Computed values

According to TASK, CNdPRu$_{2}$ [Cmcm, orthorhombic] has a DOS near E$_{F}$ (about ±0.4 eV) of 1.035 states/eV per atom, a spin polarization near the Fermi level of 62.98 % and a maximum atom-resolved spin moment of 3.118 μB.
According to DFT-r2SCAN, a neutral missing Ta atom (v$_{\mathrm{Ta}}$) (site 1 of 5) in MoTa$_{14}$W [P4/mmm, tetragonal] (supercell size: 32 atoms) has a DOS near E$_{F}$ (about ±0.4 eV) of 1.107 states/eV per atom.
According to DFT-HSE06, Co incorporated on the Fe sublattice (Co$_{\mathrm{Fe}}$) (site 1 of 4) in Fe$_{8}$GaSc$_{3}$ [Cm, monoclinic] (site fraction 1/24) has a DOS near E$_{F}$ (about ±0.4 eV) of 0.431 states/eV per atom, a spin polarization near the Fermi level of -33.03 %, a total spin magnetic moment of the cell of 53.81 μB and a maximum atom-resolved spin moment of 2.981 μB.
According to DFT-PBEsol, C$_{3}$Cr$_{2}$N$_{5}$Ti$_{6}$ [P1, triclinic] has a DOS near E$_{F}$ (about ±0.4 eV) of 0.357 states/eV per atom, a spin polarization near the Fermi level of -1.04 % and a maximum atom-resolved spin moment of 1.681 μB.
At the DFT (LDA) level, UCo2Si2 [Fmmm] shows a DOS near E$_{F}$ (about ±0.4 eV) of 1.744 states/eV per atom and a maximum atom-resolved spin moment of 1.022 μB.
According to r2SCAN+D3(BJ)-ATM, a neutral N interstitial in TiTe [P4/nmm] (32-atom cell) has a DOS near E$_{F}$ (about ±0.4 eV) of 0.647 states/eV per atom.
According to r2SCAN-L, W substituting for Al in A15 Mo3Al [Pm-3n] (1 in 8) has a DOS near E$_{F}$ (about ±0.4 eV) of 0.539 states/eV per atom.
According to BLYP, Cu$_{4}$HfZn [F-43m, cubic] has a DOS near E$_{F}$ (about ±0.4 eV) of 0.300 states/eV per atom.